Q: What does rev-vdW-DF2 give for Si3H8* on Co/Si-terminated CoSi(100) precovered with 4.3 PF3/nm² (surface cell area 1.17 nm²)?
A: The closest Si(ads)–Co(surf) contact is 2.41 Å, the closest H(ads)–Co(surf) contact is 1.56 Å, the r_max(Si–H), adsorbate-internal bonds is 1.72 Å and the longest Si–Si bond in the adsorbed species is 2.37 Å.